crystal, system, functional, remark, harmonic wavenumber [1/cm]
α-cristobalite SiO2(101) with 4.9 single silanols per nm², "band of the Hf-Cl stretch of Cl bonded to Hf (the higher in wavenumber of 2 such; one mode per cell) at the reacting site after the step Si-O-H* + HfCl4 → Si-O-HfCl3* + HCl (earlier: SiCl4 binds at O-H and loses Cl as HCl, then H2O replaces the grafted group's Cl with OH, releasing HCl (three times)), 1.6 nm² cell", rev-vdW-DF2, "such values missed their lab check in r2SCAN+rVV10; the product may have lower forms; less sure, as it couples to atoms that were held", 366